We ran r2SCAN on O-site N near the a-Al2O3/a-InGaZnO4 interface (0.2 Å into the amorphous InGaZnO4 from interface 1) (remark: one site in one model; the glass itself may hold the carrier; includes a wider rearrangement of the stack; the same calculation in HSE06 missed its lab check) and found that its Fermi level above the amorphous InGaZnO4 VBM at which charge states +4 and +2 have equal formation energy is 0.92 eV, its Fermi level above the amorphous InGaZnO4 VBM at which charge states +2 and 0 have equal formation energy is 1.31 eV and its Fermi level above the amorphous InGaZnO4 VBM at which charge states +2 and -1 have equal formation energy is 1.33 eV.
When a-SiO2/a-InGaZnO4 interface with a nearby oxygen vacancy (5.3 Å into the amorphous InGaZnO4 from interface 2, at a site bonded to 2 In + 2 Zn) is calculated with r2SCAN (remark: one site in one model; one charge is only metastable; the glass itself may hold the carrier; not converged with the cell's size; a lower structure may be missing; the same calculation in HSE06 missed its lab check), the Fermi level above the amorphous InGaZnO4 VBM at which charge states +2 and 0 have equal formation energy is 2.19 eV.